- hydroxylated α-Al2O3(0001), with 15.3 bridging OH per nm², Al atom (in AlBr; bonded to Br, and to 3 O of the surface) of the adsorbed product of the step O-H* + O-AlBr2* → (O)2AlBr* + HBr (earlier: AlBr3 monomer binds at O-H and loses Br as HBr), coverage 0.73 per nm²: PBEsol ΔSCF on r²SCAN+rVV10 geometries (remark: its lab check passed, but had no case like this; the product may have lower forms) Al 2p3/2 chemical shift referenced to the substrate's own Al 2p3/2 line 0.43 eV